Calculations on an isolated sheet of YZrCl2 (+1.2% in-plane biaxial strain) with DFT (PBE) yield a ⟨d_NN⟩ of 2.713 Å, a thickness excluding van der Waals radii of 6.053 Å, a minimum distance from Cl to its nearest neighbors of 2.673 Å and a first-shell Cl bond distance (max.) of 2.753 Å.
With PBE+D3, we obtain for GaAlN2 (P3m1) a lowest zone-center optical phonon frequency (negative if imaginary) of 199.4 1/cm.
With PET-OMAD-S (machine-learned potential), we obtain for SbBN2 (R3m) (-2.4% biaxial strain in the (0001) plane, other dimensions held) a total energy per atom referenced to zero strain of 21.61 meV atom⁻¹ and a mean biaxial stress (tension positive) of -14.36 GPa.
In experiments on Y2O3 (Ia-3), the density is 5.01 g/cm³ (theoretical density). Calculations on Y2O3 (P42/mcm, #132) with r2SCAN meta-GGA yield a unit cell dimension a of 5.346 Å, a lattice parameter c of 5.582 Å, a mass density of 4.701 g/cm^3, a ⟨d_NN⟩ of 2.240 Å and a shortest Y nearest-neighbor distance of 2.158 Å.
Calculations on Fe2CS (Pmc21, #26) with SCAN yield a density of states within about 0.2 eV of the Fermi energy of 0.291 states/eV per atom, a spin polarization P close to the Fermi level of -1.09 % and a largest local spin magnetic moment μ_spin of 0.533 μB.
Calculations on YLuO3 (P3m1, #156) with PET-OMat-S (machine-learned potential) yield a cell volume per atom of 13.2 Å³/atom.
Calculations on CoCuAl (Pm, #6) with EAM (force field) yield a lowest zone-center optical phonon frequency (negative if imaginary) of -68.56 1/cm.
With SevenNet-l3i5 (machine-learned potential), we obtain for Ba3Sn2 (P43212, #96) an E_form of -0.66 eV/atom.
With DFT (PBE), we obtain for CaSeO4 (F-43m, #216) a cell volume per atom of 17.5 Å³/atom.
With AM05, we obtain for InBAsSb (Pmm2, #25) a density of states within about 0.2 eV of the Fermi energy of 0.479 states/eV per atom and an average band velocity magnitude at E_F of 6.596 10⁵ m/s.
With PET-OMat-S+D3(BJ) (machine-learned potential), we obtain for CuIn5S4Se4 (Cmm2, #35) an E_form of -0.54 eV/atom.
Calculations on Re2FeCu (Pmm2) (-3.6% uniaxial strain along [001]) with MACE-MPA-0 (machine-learned potential) yield a total energy per atom referenced to zero strain of 12.36 meV atom⁻¹ and a uniaxial stress (tension positive) of -7.928 GPa.
Calculations on Co9PtNi2 (P4/mmm) with DFT (PBE) yield a density of states within about 0.4 eV of the Fermi energy of 1.075 states/eV per atom, a spin polarization P close to the Fermi level of -63.85 % and a largest local spin magnetic moment μ_spin of 1.745 μB.
With rigid-ion Morse (force field), we obtain for Ti2SnO6 (C222, #21) a Hill-averaged shear modulus G_H of 12.91 GPa and an aggregate Young's modulus Y (VRH) of 36.82 GPa.
With DFT-LDA, we obtain for TiMo2Al (Fm-3m, #225) a density of states within about 0.2 eV of the Fermi energy of 1.412 states/eV per atom and an average band velocity magnitude at E_F of 3.153 10⁵ m/s.
Calculations on NbAs (I41md, #109) (+1% isotropic strain within the (001) plane) with PET-OMAD-S (machine-learned potential) yield a total energy per atom referenced to zero strain of 2.933 meV atom⁻¹ and a mean biaxial stress (tension positive) of 2.703 GPa.